Calculated properties

formula & case & method & remark & log10 of an upper bound on the rate constant in cm³ molecule⁻¹ s⁻¹ (100 °C, high-pressure limit) & log10 of an upper bound on the rate constant in cm³ molecule⁻¹ s⁻¹ (200 °C, high-pressure limit) & log10 of an upper bound on the rate constant in cm³ molecule⁻¹ s⁻¹ (300 °C, high-pressure limit) & log10 of an upper bound on the rate constant in cm³ molecule⁻¹ s⁻¹ (400 °C, high-pressure limit) \\
\hline
protolytic ligand exchange Ir(Me-amd)(CO)2 + HI → IrI(CO)2 + HMe-amd in the gas phase & HMe-amd: N,N'-dimethylacetamidine, Me-amd: N,N'-dimethylacetamidinate & collision-limit rate theory on PBE0-D3(BJ)//ωB97X-D3(BJ) & the same calculation in ωB97M-V missed its lab check on rates; no saddle was found, and the real rate may be far lower; the pair may be trapped as a complex; a second search found a slower path, over a saddle & -13.0 & -11.6 & -10.7 & -10.1 \\